With r²SCAN+rVV10, we obtain for a parallel bilayer of MoSi2N4 with its upper layer shifted 1/6 of the cell's long diagonal from AbBcBbA AbBcBbA stacking (under a vertical pressure of 1 GPa, sites lettered from the bottom, anions in capitals, AbBcBbA BcCaCcB is at 1/3) (remark: not checked against measurements) an energy (enthalpy) relative to AbBcBbA BcCaCcB stacking of 48.82 meV per unit cell, an interlayer spacing between the facing atomic planes of 3.137 Å and an electrostatic potential step (vacuum above minus below) of 34.9 mV.